Simulation summary

## Ge1 O8 Si2 Sn1 (P3, #143)
revTPSS results
remark: doubtful: it includes the strain energy of another functional's geometry
formation energy per atom: -2.09 eV/atom

## LaLuIn2O6 (I-42m)
DFT (LDA) results
remark: doubtful: it includes the strain energy of another functional's geometry
formation energy per atom: -2.67 eV/atom

## K1 O1 Se1 Ti1 (Pmm2, #25)
DFT (PBE) results
formation energy per atom: -1.56 eV/atom

## silicon carbide (P63/mmc, #194)
PET-OMAD-S (machine-learned potential) results
formation energy per atom: 0.45 eV/atom
observed: SiC (3C, F-43m): formation enthalpy = -62.7 kJ/mol (298 K)

## Ge2TaAsTe5 (P3m1)
optB88-vdW results
formation energy per atom: -0.08 eV/atom

## Hf2 Mg1 O5 (Cmcm, #63)
LAK results
formation energy per atom: -3.70 eV/atom

## BaAgTeF (P4/nmm)
PET-MAD-S 1.6+D3(BJ) (machine-learned potential) results
formation energy per atom: -2.24 eV/atom

## Al2 Ga1 In4 Sb7 (R3m, #160)
MACE-MPA-0 (machine-learned potential) results
formation energy per atom: -0.12 eV/atom